First-principles data

| formula | space group | system | theory | remark | result |
|---|---|---|---|---|---|
| BiSbTe3 | P2/m | Pb on Bi's site, an ordered alloy | DD-RSH-CAM | - | nearest-neighbor Pb-Te distance (charge state -1) 3.14 angstrom; Pb off-site displacement, q = -1 0.04 angstrom |
| monolayer of MoS2, then modified (S replaced by 2 O: 8.6 per nm²) | - | recoil ejection of MoO from the surface, one trajectory at a recoil energy of 11.96 eV, collective outward-normal kick to MoO including bridging ligands, 3 Mo-S, 3 Mo-O and 1 O-Mo surface bonds, Mo 3.35 Å below the highest atom, 1.40 nm² cell, 0 K, departing species defined as the kicked atoms and any ligands hanging on them, excluding any that split off | r2SCAN molecular dynamics | - | sphere-integrated spin magnetization of the escaping fragment at 13.24 fs 0.00 μB; sphere-integrated spin magnetization of the escaping fragment at 24.29 fs 0.00 μB; sphere-integrated spin magnetization of the escaping fragment at 39.13 fs 1.41 μB; sphere-integrated spin magnetization of the escaping fragment at 55.26 fs 1.56 μB; sphere-integrated spin magnetization of the escaping fragment at 71.91 fs 1.60 μB; sphere-integrated spin magnetization of the escaping fragment at 95.89 fs 1.61 μB |
| amorphous gallium zinc oxide with an atomic Ga:Zn ratio of 1:5 | - | Zn atom (bonded to 4 O; 3.07 Å from the defect) at an O vacancy holding two H (charge 0; as two H on metals; the missing O was bonded to 1 Ga and 3 Zn; nearest metals Ga at 1.6 Å, Zn at 2.1 Å, Zn at 2.2 Å, Zn at 3.0 Å and Zn at 3.5 Å) | HSE06 on r2SCAN geometries | such values missed their lab check; a learned potential made the glass; includes a lasting rearrangement of the glass | ⁶⁷Zn quadrupole coupling C_Q (eQV_zz/h) 16.4 MHz |
| P_1 on Zn(0001) | - | - | r2SCAN+rVV10 | - | shortest distance to an Zn atom at the transition state of the lowest-barrier hop 2.29 angstrom; height h at the TS of the most favorable hop, above the top atom of the clean surface 1.81 angstrom; q_Bader(TS), lowest-barrier hop -0.67 e; absolute Hirshfeld spin moment of the adatom at the saddle point of the easiest hop 0.00 μB |
| a parallel bilayer of boron phosphide in Ab Bc stacking | - | sites lettered from the bottom, anions in capitals | optB86b-vdW | not checked against measurements | valence-band maximum (VBM) vs. vacuum above the slab -5.184 eV; E_CBM − E_vac (top side) -4.398 eV |
| formation of [Sn(NH3)(H2O)4]²⁺ from [Sn(H2O)5]²⁺ and NH3 in aqueous solution with release of H2O | - | - | r2SCAN-D4/SMD//B3LYP-D4 with no outer waters | the same calculation in ωB97M-V/SMD missed its lab check; the method's mean absolute error on like measurements is 10.1 log units | log10 of the association constant at 25 °C 6.1 |
| the reaction CH3CHCH2* → CH3CHCH* + H* on Rh(100) | - | - | rev-vdW-DF2 | this method missed its lab check | activation energy from the adsorbed reactant 0.35 eV; energy of the activated complex relative to the reactant in the gas phase -1.08 eV |
| amorphous In-Zn oxide (In:Zn = 1:1) | - | O atom (of those within 4 Å) whose 1s level changes most at an O vacancy (charge +2) | LAK on r2SCAN geometries | such values missed their lab check; a learned potential made the glass; some sites aren't minima in HSE06; some sites include a lasting rearrangement of the glass | mean absolute ¹⁷O NQCC (C_Q) of 32 oxygen sites 2.97 MHz; lower end of the range of ¹⁷O C_Q magnitudes across 32 sites 1.36 MHz; ¹⁷O NMR quadrupolar coupling magnitude abs(C_Q), highest of 32 sites 6.51 MHz; standard deviation (1σ) of the magnitude of the ¹⁷O quadrupolar coupling constant C_Q over 32 sites 1.23 MHz; mean abs(C_Q) of ¹⁷O bonded to 2 In and 2 Zn (9 sites) 2.51 MHz; mean ¹⁷O abs(C_Q), 4 sites bonded to 3 In 5.07 MHz |
| Al1 Sc1 | Pm-3m | tungsten atom occupying a scandium lattice site | optB86b-vdW on r2SCAN geometries | not checked against measurements | heat of solution of tungsten (references: bulk W and bulk Sc) 2.31 eV |
| shorted Hf0.5Zr0.5O2-based FeCAP (Pca21 phase, (001) orientation) with CoSi2(001) electrodes terminated by cobalt | - | 8 cation layers thick, ordered alloy, fluorite-type CoSi2 strained to match the film, abrupt interfaces, single domain, polarization referenced to cubic fluorite | LDA on r2SCAN+rVV10 geometries | the same calculation in HSE06 missed its lab check; the electrode is strained by up to 5.1% | Φn (P pointing away from the interface) 1.20 eV; conduction-band offset from the electrode Fermi level (P toward the interface) 2.65 eV; hole injection barrier at the electrode to which the polarization points 1.36 eV |
| a free-standing (0001) film of 2 cation layers cut from wurtzite (P63mc) AlN | - | 2×2 cell, with 3 × (F⁻ added on the positive face and H⁺ added on the negative face) per 33 Å² cell | r2SCAN+rVV10 | not checked against measurements | surface energy γ (mean of both faces, relative to the crystal and free HF at 0 K) -0.04 J m-2; total energy minus the energies of bulk wurtzite (B4, P63mc) and isolated HF at 0 K -21.1 meV per cation |
| baddeleyite (ZrO2) | - | carbon atom occupying an oxygen lattice site complexed with a niobium atom occupying a zirconium lattice site, O site (4 × Zr, 2.15–2.27 Å), q = -1 | DFT-r2SCAN | - | O Bader charge averaged over 2 atoms of the type with the lower signed value among 2 types 2.3 Å from the defect center -1.33 e; Bader charge of one O atom 2.3 Å from the defect center (higher value of the 2 types at that distance) -1.27 e; Bader charge on a single O atom at 2.6 Å from the defect centre -1.27 e; q_Bader(Zr) averaged over 2 atoms 2.7 Å from the defect center 2.54 e; Bader charge on a single O atom at 2.7 Å from the defect centre -1.33 e; Bader charge on a single Zr atom at 3.1 Å from the defect centre 2.58 e |
| bare monoclinic HfO2 (-111) slab | - | band of the rock of CH3 bonded to Si (the highest in wavenumber of 3 such; 3 modes per cell) at the reacting site after the step SiMe3Cl → SiMe3* + Cl*, simulation cell of 1.3 nm² | DFT-PBEsol | such values missed their lab check in r2SCAN+rVV10; the product may have lower forms | intensity-weighted ⟨ν̃_harm⟩ 828 cm⁻¹ |
| the aqueous cleavage of the Si-N bond of SiF2-NH in the ring SiF2NH(SiH2NH)3 (a cluster model of silicon nitride) by OH⁻ | - | 3 further explicit waters, etchant at 1 mol/L, an alternative to the lowest path found, associative path | LC-ωPBE-D3(BJ)/SMD//B3LYP-D4 | this method missed its lab check; ωB97M-V's Si-N barriers are far below those from measured etch rates | Gibbs energy of activation at 25 °C taken as the largest increase from the reactants or any preceding minimum 60.8 kJ mol⁻¹ |
| Al1 As1 | F-43m | recoil event initiated on the arsenic sublattice, 4 Al nearest neighbours, 144-atom supercell at 0 K, initial velocity ~3° from [111] and 68° from the vector to one of those neighbours, aimed to miss the Al atom 4.2 Å ahead by 2.1 Å | r2SCAN molecular dynamics | - | peak displacement of the struck atom (15.7 eV recoil) 5.47 angstrom; peak displacement of the struck atom (17.2 eV recoil) 7.43 angstrom |
| amorphous gallium zinc oxide with an atomic Ga:Zn ratio of 1:1 | - | O atom (neighbours Ga at 1.90 Å (which has 4 O), Zn at 1.95 Å (5 O), Zn at 1.96 Å (4 O); 2.51 Å from the defect) at interstitial H (charge -1; as H on metal; nearest metals Zn at 1.6 Å, Ga at 1.8 Å, Zn at 2.4 Å, Ga at 3.0 Å and Zn at 3.1 Å) | HSE06 ΔSCF on r2SCAN geometries | not checked against measurements; a learned potential made the glass; usually not the lowest form at this charge; without the cell's charged background, about 0.2 eV higher per unit of positive charge | oxygen 1s core-level binding energy minus its mean value in the film without defects -0.76 eV |